With r2SCAN, we obtain for SrRuIrO6 [#149] (temp. 300 K) a κ_ph ∥ a of 7.0 W/m·K, a κ_L,b of 7.0 W/m·K and a lattice thermal conductivity along the c axis of 3.3 W/m·K.
With r²SCAN+rVV10, we obtain for AlGeTe3 [#162] (temp. 300 K) a κ_ph ∥ a of 5.0 W/m·K, a κ_L,b of 5.0 W/m·K and a lattice thermal conductivity along the c axis of 1.1 W/m·K.